Sr2Au3Ga4Al in #115 by DFT (r2SCAN) → imaginary part of the dielectric constant due to interband transitions at 0.5 eV 78, imaginary part of the dielectric constant due to interband transitions at 0.75 eV 41, imaginary part of the dielectric constant due to interband transitions at 1 eV 26, imaginary part of the dielectric constant due to interband transitions at 1.25 eV 20, imaginary part of the dielectric constant due to interband transitions at 1.5 eV 17, imaginary part of the dielectric constant due to interband transitions at 2 eV 18
Zr4TiCu in P4/mmm by DFT (r2SCAN) → average Bader volume of Zr 21.0 Å³, average Bader volume of Ti 19.3 Å³, average Bader volume of Cu 19.8 Å³
HfZr2Ga9 in #123 by DFT (r2SCAN) → partial DOS of Hf 5d states at E_F per eV and Hf atom 0.48, partial DOS of Zr 4d states at E_F per eV and Zr atom 0.54, partial DOS of Ga 4s states at E_F per eV and Ga atom 0.10, partial DOS of Ga 4p states at E_F per eV and Ga atom 0.20
EuBr2·H2O in #62 by DFT (r2SCAN) → minimum O–H interatomic distance 0.97 Å, minimum Eu–O interatomic distance 2.65 Å, minimum H–Br interatomic distance 2.69 Å
ScSe2S in #63 by r²SCAN+rVV10 → Sc 3d orbital occupancy per atom 1.7, Se 4p orbital occupancy per atom 4.2, S 3p orbital occupancy per atom 4.8, DOS-weighted average of E − E_F over occupied S 3p states -3.19 eV
BaNbF6 in R-3m by DFT (r2SCAN) → effective mass of conduction electrons within the a–b plane 42 m0, m_e* along c 19 m0
MnPa6Cl15 in #42 by r²SCAN+U+rVV10 → average Bader charge of Mn -1.59 e, average Bader charge of Pa 1.96 e, average Bader charge of Cl -0.68 e
La3Mg2Pd6 in Im-3m by DFT (r2SCAN) → shear elastic modulus 28.9 GPa, elastic modulus (E) 76.7 GPa, Poisson's ratio 0.33, mass density 7.77 g/cm³, bulk modulus (K) 73.3 GPa, universal anisotropy index (5G_V/G_R + K_V/K_R − 6) 1.4
Pt5AgGe in #123 by DFT (r2SCAN) → real dielectric function ε_1(633 nm) -13, imaginary dielectric function ε_2(633 nm) 22
HfTi3In4 in Pmma by DFT (r2SCAN) → magnitude of the Ti spin magnetic moment with spin-orbit coupling 0.92 μ_B
K2Au(HF2)F4 in #2 by r²SCAN shifted to the HSE06 gap → absorption threshold for vertical transitions at α = 1 μm⁻¹ 4.91 eV, calculated absorption threshold measured from the band-gap energy 0.18 eV, absorption threshold for vertical transitions at α = 10 μm⁻¹ 5.91 eV, direct contribution to the absorption coefficient at 589 nm 0.00 per μm, photovoltaic efficiency limit of a 0.5 μm film from direct optical transitions 0.0 %
MgInNpCl6 in #163 by r²SCAN+U → average Bader volume of Mg 5.6 Å³, average Bader volume of In 33.2 Å³, average Bader volume of Np 21.7 Å³, average Bader volume of Cl 35.0 Å³
EuB5O7F3 in #36 by DFT (r2SCAN) → d(log moment)/d(log volume) 0.00, bulk modulus (K) 33.4 GPa
stannite Cu2CdSiTe4 by r²SCAN+rVV10 → m_e* (DOS) 0.39 m0, N_C (300 K) 6.2e+18 per cm³, energy separation to the next conduction band 0.72 eV, hole effective mass 0.48 m0, density of states effective mass of holes 1.1 m0, VB effective density of states at room temperature 3e+19 per cm³
C10H18O6Zn in #14 by r²SCAN + SOC → magnitude of the valence-band spin splitting 0.00 meV, valence-band spin-splitting coefficient α 0.00 eV Å, spin splitting of the conduction band 0.00 meV, conduction-band spin-splitting coefficient α 0.00 eV Å
K5CuTeS2 in #123 by hybrid DFT (HSE06) → calculated bandgap 2.61 eV